With r²SCAN, we obtain for a Zr substitutional on Hf (site 1 of 2) in ordered Hf0.6Ti0.4N (space group R-3m) (doped with 16.7% zirconium) a density of states within about 0.4 eV of the Fermi energy of 0.362 states/eV per atom.

Calculations on a neutral Mo antisite on the W site (site 2 of 2) in NbW2MoS8 (space group Pmm2) (supercell size: 24 atoms) with GGA-PBE yield a density of states within about 0.4 eV of the Fermi energy of 0.240 states/eV per atom.

With GGA-PBEsol, we obtain for a W substitutional on Ti in TiNbAlC (space group P-3m1) (1 of 8 replaced) a density of states within about 0.4 eV of the Fermi energy of 0.358 states/eV per atom.

Calculations on LiAc4HgGe2 (space group R-3m) with rev-vdW-DF2 yield a density of states within about 0.4 eV of the Fermi energy of 0.889 states/eV per atom.

Calculations on a P substitutional on S (next to 6 Mo) in ZrMoCS (space group P-6m2) (doped with 25% phosphorus) with TPSS yield a density of states within about 0.4 eV of the Fermi energy of 0.468 states/eV per atom.

Calculations on TiN (titanium nitride) (space group I4/mmm) (+0.75% biaxial strain in the (001) plane) with GGA-PBEsol yield a density of states within about 0.4 eV of the Fermi energy of 0.417 states/eV per atom.

With MS2, we obtain for a Rb substitutional on K in KAu5 (space group P6/mmm) (1 of 6 replaced) a density of states within about 0.4 eV of the Fermi energy of 0.224 states/eV per atom.

With GGA-PBEsol, we obtain for a Se substitutional on Sb in SrHfSb2 (space group R-3m) (1 of 14 replaced) a density of states within about 0.4 eV of the Fermi energy of 0.284 states/eV per atom.